DFT results

| compound | case | functional | remark | C44 [GPa] | C55 [GPa] | C66 [GPa] |
|---|---|---|---|---|---|---|
| Zn,W-codoped polar orthorhombic Hf0.5Zr0.5O2 (Pca2₁) with 3.12% Zn and 3.12% W on the cation sites | zero stress, single Hf15Zr15ZnWO64 SQS, single domain, axis 1 ∥ long axis, axis 3 ∥ P (fluorite reference) | LDA | not checked against measurements | 86 | 92 | 123 |
| Al,Mo-codoped polar orthorhombic Hf0.5Zr0.5O2 (Pca2₁) with 12.5% Al and 6.25% Mo on the cation sites | zero stress, single Hf13Zr13Al4Mo2O64 SQS, single domain, axis 1 ∥ long axis, axis 3 ∥ P (fluorite reference) | r2SCAN+rVV10 | not checked against measurements | 68 | 44 | 88 |